DFT results

trigonal stannic oxide (SnO2) (P3121), +1% (10-10) biaxial strain, out-of-plane dimension fixed by PBE => calculated energy band gap 1.9 eV [observed: unstrained SnO2 (rutile, P42/mnm): band gap = 3.7 eV (0 K)]
HAlO2 (Pmn21) by WC => lowest optical phonon frequency at Γ (imaginary shown as negative) 177.1 cm-1
orthorhombic Nb1 O4 V1 (Cmmm), ε_[001] = +0.75%, uniaxial by WC => density of electronic states g(E) within roughly 0.2 eV on either side of the Fermi level 0.617 states/eV per atom, spin polarization near E_F 89.12 %, maximum atom-resolved spin moment 1.658 Bohr magnetons
Ti2Mo2CN3 (Imm2), +4.5% shear strain between [001] and [100] by PBEsol => density of electronic states g(E) within roughly 0.2 eV on either side of the Fermi level 0.358 states/eV per atom, energy relative to the unstrained structure 11.26 meV per atom, shear component of the stress tensor 8.273 GPa